BiNiO3 (R3c) / DFT (PBEsol) / formation energy -1.1 eV/atom
Sr2SnO2S2 (C2/m) / DFT (r2SCAN) / formation energy -2.2 eV/atom
Ti9In2GaN3 (P-3m1) / LAK (remark: doubtful: it includes the strain energy of another functional's geometry) / formation energy -0.9 eV/atom
PbAuF5 (P-1) / rVV10 (remark: doubtful: it includes the strain energy of another functional's geometry) / formation energy -1.7 eV/atom
Fe2NiAl2B2 (Cmmm) / DFT (PBEsol) / formation energy -0.5 eV/atom
In2Sn3S3Te3 (R3m) / MS1 (remark: doubtful: it includes the strain energy of another functional's geometry) / formation energy -0.3 eV/atom
Li3AuZn (C2/c) / hybrid DFT (HSE06) / formation energy -0.3 eV/atom
BaLaBiZrO6 (R3) / DFT (r2SCAN) / formation energy -3.0 eV/atom
BaSn2Te3 (P-3m1) / DFT (r2SCAN) / formation energy -0.8 eV/atom
Fe2Ni12GaSn (I4/mmm) / PET-OMat-S (machine-learned potential) / formation energy -0.1 eV/atom
Ag2Li2TiS4 (Cm) / PET-OMat-S (machine-learned potential) / formation energy -0.9 eV/atom
CdNiOS (P4/nmm) / DFT (PBEsol) / formation energy -0.5 eV/atom